Calculated properties

Crystal	Symmetry	System	Theory	Remark	Result
amorphous HfO2 on amorphous SiO2	-	interstitial O (charge 0; 3.4 Å into the amorphous HfO2 from the interface; nearest its centre are O at 0.0 Å, O at 1.4 Å and Hf at 2.2 Å) in a stack	PBEsol on HSE06 geometries	atoms' shifts narrowly missed their lab check; one small model of the interface	defect-induced initial-state O 1s core-level shift for one atom 3.6 Å from the defect center -0.02 eV; defect-induced initial-state O 1s core-level shift for one atom 3.8 Å from the defect center -0.06 eV
α-cristobalite SiO$_2$(101) with 2.4 OTMS and 2.4 OH per nm²	-	reaction O-H* + WF6 → O-WF5* + HF (first ligand exchange), A$_{cell}$ = 1.63 nm²	r2SCAN+rVV10	charges from the smooth valence density	q$_{Bader}$(reacting O) at the TS -1.37 e; q$_{Bader}$(reacting H) at the TS 0.71 e; q$_{Bader}$(reacting W) at the TS 3.37 e; q$_{Bader}$(reacting F) at the TS -0.71 e
e + Fe(CO)(NO)$_2$ → NO + Fe(CO)(NO)+ + 2e (dissociative ionization, gas phase)	-	-	CCSD(T)//ωB97X-D3(BJ)	not checked against measurements; a ground state's spin is unsure	thermochemical threshold at 0 K 9.18 eV
amorphous Ga-Zn-O with Ga:Zn = 5:1	-	O atom (neighbours Ga at 1.80 Å (which has 4 O), Ga at 1.83 Å (4 O); 2.47 Å from the defect) at interstitial H (charge -1; as H on metal; nearest metals Ga at 1.6 Å, Ga at 1.6 Å, Ga at 2.9 Å, Ga at 3.0 Å and Ga at 3.3 Å)	LAK on r2SCAN geometries	such values missed their lab check; a learned potential made the glass; usually not the lowest form at this charge; the sign means little, as η is near 1	¹⁷O quadrupole coupling constant (C_Q) 4.69 MHz; η (EFG) 0.99
a-In–Ga–Zn–O with cation ratio In:Ga:Zn = 2:1:1	-	O atom (bonded to 2 In, 1 Ga and 1 Zn; 2.71 Å from the defect) at interstitial H (charge -1; as a hydroxyl; nearest metals Ga at 2.4 Å, In at 2.5 Å, Ga at 2.7 Å, Zn at 2.7 Å and In at 2.7 Å)	LAK on r2SCAN geometries	such values missed their lab check; a learned potential made the glass; metals trap two of the electrons, and in HSE06 such forms are almost never as stable as charge +1; includes a lasting rearrangement of the glass	¹⁷O quadrupole coupling constant (C_Q) 1.80 MHz
A-La$_2$O$_3$	-	oxygen self-interstitial complexed with the oxygen self-interstitial, charge -2, on the O site with 6 La at 2.73 Å, atom: O with 6 La at 2.50 to 2.62 Å and 8 O at 2.65 to 3.10 Å, part of the defect	r2SCAN ΔSCF	such values missed their lab check	ΔE$_B$(O 1s) relative to the perfect-crystal O site average -1.22 eV; initial-state component of the O 1s XPS chemical shift, referenced to the mean of all oxygen sites in the defect-free crystal -1.19 eV; core-hole screening component of the O 1s XPS chemical shift with respect to the mean over oxygen sites in the defect-free crystal -0.03 eV
Al(C$_2$H$_5$)I adsorbed on Al/Cu-terminated η2-CuAl(001) (axes b < c < a)	-	-	rev-vdW-DF2	-	Al–I bond distance in the adsorbate 2.71 Å
polar orthorhombic HfO$_2$	Pca2$_1$	scandium at the hafnium position complexed with nitrogen at the oxygen position, charge +2, at a 3-fold site of O, C1 symmetry, atom: the defect's N, with 2 O, 1 Sc and 1 Hf as neighbours	DFT (r2SCAN)	-	largest principal self-force constant with all other atoms frozen 32.3 eV/Å²; middle eigenvalue of the on-site force-constant matrix with all other atoms held fixed 16.3 eV/Å²; self-force constant along the softest principal axis with the rest of the lattice frozen 15.3 eV/Å²
β-Ga$_2$O$_3$(010) (clean surface)	-	etch step PF3(g) → F (on 2 Ga) + PF2 (on 1 Ga and 1 O), with the surface's Ga-O parted (PF3 breaking its P-F bond), A$_{cell}$ = 1.37 nm²	rev-vdW-DF2//r2SCAN+rVV10	not checked against measurements; the path starts from an adduct; the saddle covers only a later part of the step; the surface is metastable, as it has a lower form	activation barrier relative to the adsorbed reactants 0.16 eV; transition-state energy minus the sum of the isolated reactant energies -0.77 eV
MgZn$_7$Se$_8$	F$\bar{4}$3m	gold at the zinc position, ordered compound, not a random alloy, Wyckoff site 4b, 4 × Se at d$_{avg}$ = 2.47 Å	DFT (r2SCAN)	-	QTAIM charge of the Au atom with the defect in the -1 charge state 0.00 e
a 2-atom Fe cluster on bare CoSi2(111), ending in a Si-Co-Si trilayer	-	lowest flat-lying form	r2SCAN+rVV10	-	smallest Fe-Fe separation within the cluster 2.41 Å; shortest adsorbate–Co(surface) distance 2.23 Å; Bader charge transfer from the cluster to the support (positive when the cluster loses electrons) 0.59 e; cluster net spin magnetic moment from Hirshfeld analysis 5.7 μB; cluster–support adhesion energy, E$_{adh}$ (gas-phase cluster fixed in the adsorbed geometry as reference, positive for binding) 7.63 eV
SiHCl$_3$/InP(110), clean surface	-	molecular adsorbate, areal density 0.68 nm⁻²	rev-vdW-DF2//r2SCAN+rVV10	the same calculation in r2SCAN+rVV10 missed its lab check; at best metastable, as a reacted form is lower in r2SCAN+rVV10	adsorption energy, defined as E(adsorbate/surface) − E(surface) − E(free adsorbate) -0.45 eV
single Co adatom on W-substituted Ru(0001) (W in 1/4 of the top layer)	-	-	transition-state theory on PBEsol with r2SCAN+rVV10's prefactor	not checked against measurements; the added element's arrangement is assumed	k$_{hop}$ per path along the easiest direction (T = 25 °C) 1.6e+07 s⁻¹; k$_{hop}$ per path along the easiest direction (T = 100 °C) 1.8e+08 s⁻¹; k$_{hop}$ per path along the easiest direction (T = 250 °C) 2.8e+09 s⁻¹; k$_{hop}$ per path along the easiest direction (T = 400 °C) 1.3e+10 s⁻¹
tetragonal SrTiO$_3$(001) with TiO$_2$ termination, initially bare, after exchange of 9.9 O/nm², each for 2 F	-	1.21 nm² slab cell	r2SCAN+rVV10	a rebuilt layer, which a real surface needn't reach; the slab may be too thin	⟨q$_{Bader}$⟩ before modification, surface Sr sites taking up 4 added F 1.62 e; mean Bader charge of surface Sr bonded to 4 added F, after modification 1.73 e; mean d(Sr–O) of intact back bonds, pre-modification, surface Sr receiving 4 added F 2.714 Å; mean d(Sr–O) of intact back bonds, post-modification, surface Sr with 4 added F 2.896 Å
4H-SiC	P63mc	Be on C's site, 4H polytype, charge -1, spin 1/2, on the quasi-cubic site of C, about Cs symmetry, nucleus: Be with 4 Si at 1.97 to 2.02 Å, part of the defect and with the most spin	r2SCAN on HSE06 geometries	-	⁹Be Fermi contact parameter -9.05 MHz; dipolar hyperfine coupling constant T of ⁹Be (A∥ = a$_{iso}$ + 2T) -5.58 MHz; e²qQ/h (⁹Be) 1.25 MHz; N↑ − N↓ in the atom's Voronoi cell 0.312 electrons
ZrAl$_3$	I4/mmm	DO₂₃, stretched along [110] with transverse and shear stresses relaxed	DFT (r2SCAN)	-	dilatation at 1% applied strain in tension 0.7 %; dilatation at 2.5% applied strain in tension 1.8 %; dilatation at 5% applied strain in tension 3.5 %; dilatation at 7.5% applied strain in tension 5.1 %; dilatation at 10% applied strain in tension 6.7 %; dilatation at 12.5% applied strain in tension 8.0 %
initially clean Mo(110) with 7.2 Cl atoms added per nm²	-	recoil ejection of Cl from the surface, PKA: outermost Cl with 3 Cl–Mo bonds to the surface, direction: outward normal, cell: 0.84 nm², temperature: 0 K	DFT (r2SCAN)	this method missed its lab check on differences between elements' cohesive energies	unrelaxed removal energy of neutral Cl (all atoms fixed) 4.16 eV
layered hexagonal (held flat) AlN with Li on 8.33% of the cation sites and P on 8.33% of the cation sites	-	stress-free, one quasi-random Al40Li4P4N48 cell	r2SCAN+rVV10	-	mean q$_B$(Al) 2.52 e; mean q$_B$(Li) 0.87 e; mean q$_B$(P) 3.36 e; mean q$_B$(N) -2.46 e
HfO$_2$/SiO$_2$ gate stack on Si(001)	-	O atom (bonded to 3 Hf at 2.04 to 2.18 Å; 2.2 Å from the defect's centre; 2.9 Å into the amorphous HfO2 from the SiO2/HfO2 interface nearest the channel's upper face) at an O vacancy (charge +2; 1.1 Å into the amorphous HfO2 from the SiO2/HfO2 interface nearest the channel's upper face) in a stack	r2SCAN ΔSCF on HSE06 geometries	atoms' shifts narrowly missed their lab check; one small model of the interface; includes a wider rearrangement of the stack; a final state kept from drawing electrons into an empty level	O 1s core-level shift (CLS) referenced to the same atom in the defect-free cell 0.76 eV
NH$_2$ adsorbed on Rh(111) precovered with hexafluoroacetylacetonate at 1.3 per nm²	-	1.57 nm² cell, hfac: hexafluoroacetylacetonate	r2SCAN+rVV10//rev-vdW-DF2	the same calculation in rev-vdW-DF2 missed its lab check on clean surfaces; the slab's lower magnetic state isn't used; the clean surface's cell may differ in width	E$_{ads}$ − E$_{ads}$(clean surface), positive if weaker -0.22 eV
MgZnSe2	P-4m2	Zr on Mg's site, an ordered alloy, with the pure elements as reservoirs	rev-vdW-DF2 with HSE06 band edges	not checked against measurements	defect formation energy at mid-gap 1.06 eV; equilibrium charge state for a mid-gap Fermi level 2 e
aqueous reaction GeF$_3$-OSi(OH)$_3$ + HF (Ge–O cleavage, Ge silicate cluster model)	-	with 3 extra explicit solvent waters and 1 molar etchant, a second alternative (associative) to the lowest-lying pathway found	r2SCAN-D4/SMD//B3LYP-D4	this method missed its lab check; rough, as a constrained structure stands in for a saddle	ΔG‡(25 °C, largest rise from reactants or any earlier minimum) 44.1 kJ mol⁻¹
Ge(100)-(2×1):H,OH with one of each on every dimer and all OH along the same edge of the row	-	Cl atom (in Cl3Hf; bonded to Hf; one of 3 alike) of reacted HfCl4 (split into Cl3HHfO (with OH from the slab, on O) and Cl (on Ge)), areal coverage of 0.78 per square nanometer	PBEsol ΔSCF on r2SCAN+rVV10 geometries	not checked against measurements; other products may be lower	Cl 2p3/2 core-electron binding energy shift (ΔCEBE) relative to Cl bound to Hf in an isolated HfCl$_4$ molecule -2.46 eV
gas-phase dissociation ScCl3(thf)⁺ → ScCl3⁺ + THF	-	thf: tetrahydrofuran	ωB97M-V//ωB97X-D3(BJ)	not checked against measurements	energy of dissociation at 0 K 2.79 eV
ZnTe	F-43m	Al on Zn's site next to P on Te's site, charge 0, C3v symmetry	DFT (r2SCAN)	the defect has a further local mode, which wasn't calculated; further local modes may be missing	Al-P bond distance at the defect in the 64-site cell with one k-point 2.346 Å; net integrated spin magnetization 0 μB
alpha-NbO$_2$	I4$_1$/a	silicon at the oxygen position, occupying 16f with 3 Nb neighbours at an average 2.04 Å	DFT (r2SCAN)	this charge state isn't settled	shortest Si–O separation, defect charge +6 1.68 Å; magnitude of the Si displacement from its lattice site for defect charge +6 1.70 Å; shortest Si–O separation, defect charge +4 1.68 Å; magnitude of the Si displacement from its lattice site for defect charge +4 1.61 Å; shortest Si–O separation, defect charge +2 1.72 Å; magnitude of the Si displacement from its lattice site for defect charge +2 1.52 Å
Sn_5 cluster on Si(111):H with each top-layer Si atom bonded to one H	-	lowest-lying isomer found, unreacted with the support	rev-vdW-DF2	the same calculation in r2SCAN+rVV10 missed its lab check; includes a change of depth between the clusters; rests on an intact structure that is metastable against reacting with the surface	reaction energy for dissociation into adsorbed fragments of 3 and 2 atoms 3.15 eV
clean a-Al$_2$O$_3$ slab	-	Cl atom (bonded to Al) of intact adsorbed AlCl3, areal coverage of 0.90 per square nanometer	HSE06 ΔSCF on r2SCAN+rVV10 geometries	its lab check passed, but had no case like this; one small patch, and a learned potential made the glass; partly dissociated, with a bond stretched by over 18%; a bond of the surface opens	binding energy E$_b$ of the chlorine 2p3/2 level with respect to the vacuum level of the surface without adsorbates (calibrated to one measured line) 204.93 eV
Ge replacing Al near the interface of an amorphous Al$_2$O$_3$ layer on amorphous InGaZnO$_4$	-	within a-Al$_2$O$_3$, 0.5 Å beyond interface 2, first shell of 4 O	TASK	one site in one model; shallow levels aren't counted	stable charge state q for any E$_F$ in the a-InGaZnO$_4$ gap 1 e
a-In–Ga–Zn–O with cation ratio In:Ga:Zn = 1:2:1	-	Ga atom (bonded to 4 O; 2.45 Å from the defect) at interstitial H (charge +1; as a hydroxyl; nearest metals Ga at 2.4 Å, Ga at 2.5 Å, In at 2.6 Å, Ga at 2.7 Å and In at 3.0 Å)	HSE06 on r2SCAN geometries	such values missed their lab check; a learned potential made the glass	C_Q (e²qQ/h) of ⁷¹Ga 31.7 MHz
HfZrO4	Pc	Sr on Hf's site next to Ta on Hf's site, polar orthorhombic phase, Hf and Zr in alternate (001) planes, charge -2, spin 1/2, about C1 symmetry, nucleus: O with 1 Ta at 2.13 Å, 2 Zr at 2.17 to 2.20 Å and 1 Hf at 2.24 Å, 2.13 Å from the atom with the most spin	hybrid DFT (HSE06)	-	isotropic ¹⁷O hyperfine constant A$_{iso}$ 0.99 MHz; electron–nuclear dipolar coupling constant T for ¹⁷O (A∥ = A$_{iso}$ + 2T) -3.81 MHz; ¹⁷O NQCC 0.91 MHz; quadrupole asymmetry parameter 0.54; N↑ − N↓ in the atom's Voronoi cell 0.041 electrons; p-projected spin magnetization within the atom's PAW sphere 0.008 electrons
hydroxylated monoclinic ZrO2(-111), with 2.3 terminal OH, 2.3 bridging OH and 2.3 H2O per nm²	-	reaction O-H* + TiCl4 → O-TiCl3* + HCl (first ligand exchange), 1.33 nm² cell	rev-vdW-DF2//r2SCAN+rVV10	not checked against measurements; other bonds change too	final-state energy with the by-product desorbed, referenced to the isolated reactants -1.05 eV; relative energy of the adsorbed product state before desorption (separated reactants = 0) -1.49 eV; E$_{des}$ of the gas-phase product 0.45 eV